Calculated properties

Within TM, Mg3Ge2 (P4/mbm) is found to have an energy of formation of -0.18 eV per atom.
Within DFT (r2SCAN), orthorhombic Mn5CuGe2 (Amm2, no. 38) is found to have an energy of formation of -0.05 eV per atom.
Within DFT (r2SCAN), tetragonal CsKTaBr4I2 (I-4m2, no. 119) is found to have an energy of formation of -1.47 eV per atom.
Within SevenNet-0 (machine-learned potential), tetragonal CaCo4In6 (I-42m, no. 121) is found to have an energy of formation of -0.10 eV per atom.
sillimanite (Al2SiO5) was studied in r²SCAN+rVV10, where its energy of formation equals -3.25 eV per atom. In the lab, Al2SiO5 (Pnma) shows a formation enthalpy of -623.7 kcal/mol (sillimanite, 291 K).
Within SevenNet-0+D3(BJ) (machine-learned potential), monoclinic Na5HClF3 (Cm, no. 8) is found to have an energy of formation of -2.07 eV per atom.
Within r²SCAN-L, orthorhombic NbWMo2Si2Ge6 (Imm2, no. 44) is found to have an energy of formation of -0.07 eV per atom.
hexagonal dipalladium silicide was studied in r²SCAN+rVV10, where its energy of formation equals -0.70 eV per atom. As measured, it has a formation enthalpy of -240 kJ/mol, or -0.828 eV/atom (298 K).
Within DFT (LDA), trigonal SrMgAu2Ga2 (P-3m1, no. 164) (remark: doubtful: it includes the strain energy of another functional's geometry) is found to have an energy of formation of -0.64 eV per atom.
Within hybrid DFT (HSE06), monoclinic MgHg3STe3 (Pm, no. 6) is found to have an energy of formation of -0.45 eV per atom.
tetragonal Rh3Ga (I4/mmm, no. 139) was studied in PET-MAD-S 1.6 (machine-learned potential), where its energy of formation equals -0.33 eV per atom.
Within DFT (LDA), Ga3NP2 (Imm2) (remark: doubtful: it includes the strain energy of another functional's geometry) is found to have an energy of formation of -0.42 eV per atom.
Within DFT (r2SCAN), hexagonal NbAuAl (P63/mmc, no. 194) is found to have an energy of formation of -0.33 eV per atom.
KNa2YBr5Cl (P1) was studied in PET-MAD-S 1.6 (machine-learned potential), where its energy of formation equals -2.15 eV per atom.
Within DFT (PBEsol), beta′-molybdic oxide is found to have an energy of formation of -1.98 eV per atom. As measured, MoO3 (Pnma) has a formation enthalpy of -755.3 kJ/mol (298 K).
monoclinic MgPd7Sb2As2 (C2/m, no. 12) was studied in r²SCAN+SOC (remark: doubtful: it includes the strain energy of another functional's geometry), where its energy of formation equals -0.40 eV per atom.
Within r²SCAN+D3(BJ)+SOC, BaGa2Ge2 (Cmcm) (remark: doubtful: it includes the strain energy of another functional's geometry) is found to have an energy of formation of -0.48 eV per atom.
Within MACE-MPA-0 (machine-learned potential), tetragonal La3Cu2 (I4/mmm, no. 139) is found to have an energy of formation of -0.11 eV per atom.
Within hybrid DFT (HSE06), MnP-type palladium monosilicide (Pnma, no. 62) (remark: doubtful: it includes the strain energy of another functional's geometry) is found to have an energy of formation of -0.65 eV per atom. In experiments on it, the formation enthalpy is -0.3 eV/atom.
orthorhombic SrAlGaS4 (I222, no. 23) was studied in hybrid DFT (HSE06), where its energy of formation equals -1.43 eV per atom.
Within MACE-MPA-0 (machine-learned potential), PbGaBO4 (Pnma) is found to have an energy of formation of -2.07 eV per atom.
triclinic In3Ga3PAs5 (P1, no. 1) was studied in SevenNet-0 (machine-learned potential), where its energy of formation equals -0.28 eV per atom.
Ti3InS6 (R-3) was studied in rev-vdW-DF2 (remark: doubtful: it includes the strain energy of another functional's geometry), where its energy of formation equals -1.40 eV per atom.
hexagonal InGaS3 (P61, no. 169) was studied in PET-OMAD-S (machine-learned potential), where its energy of formation equals -0.65 eV per atom.